Simulation summary

Mg4Mn4Si3Ge (space group I4mm, #107), +1.5% uniaxial strain along [110] | hybrid DFT (HSE06) (remark: not the ground state; doubtful) | strain-induced change in total energy: 1.261 meV atom⁻¹ | uniaxial normal stress (compression negative): 1.454 GPa
LaZn3Al (space group I4mm, #107) | MACE-MPA-0 (machine-learned potential) | bulk modulus B0: 67 GPa
InAl2PAs2 (space group I-4m2) | WC | conduction-band effective mass: 0.10 m_0
In2AlGaSSe3 (space group Cm, #8) | rMS-RPBEl | hole effective mass (harmonic mean over directions): 0.434 m_0
BaLaCu2Sb2 (space group P-3m1, #164) | DFT (PBEsol) | mean atomic volume: 26 Å3/atom
Mg3ZnO4 (space group P-6m2), +2% uniaxial strain along [11-20] | r2SCANh | calculated band gap: 3.9 eV
Pt5Se6Te4 (space group P3m1), at 0.5 GPa | r2SCAN+D3(BJ) | mean atomic volume: 22 Å3/atom
LaAu (space group Cmcm, #63) | PET-MAD-S 1.6 (machine-learned potential) | mean atomic volume: 28 Å3/atom
BaSrAuSb (space group F-43m, #216) | TM | heat of formation: -0.9 eV/atom
SrPbHf2S6 (space group Imm2, #44) | MACE-MPA-0 (machine-learned potential) | mean atomic volume: 24 Å3/atom
TiZrSnC (space group P63mc, #186), on the lattice of ScZrSnC | SOGGA | near-Fermi-level density of states (DOS, window half-width ≈ 0.2 eV): 0.482 states/eV per atom
Ta3Te4 (space group P63/m, #176) | vdW-DF3-opt2 | near-Fermi-level density of states (DOS, window half-width ≈ 0.4 eV): 0.419 states/eV per atom